DFT results

Task: estimate the rev-vdW-DF2 result for the reaction cyclo[C(CC)CCHCHCHCH]* + O* → cyclo[C(CC)CCCHCHCH]* + OH* on Ru(10-15) (remark: not checked against measurements).
Answer: ΔEr (each adsorbed species calculated separately) 0.42 eV

Q: What does rev-vdW-DF2 give for the reaction Mo((CH3)3CN)2Cl2* + AlH2* → Mo((CH3)3CN)2Cl* + AlH2Cl* on Mo(110) (remark: this method puts whole depositions too far uphill)?
A: The ΔEr (each adsorbed species calculated separately) is 0.06 eV.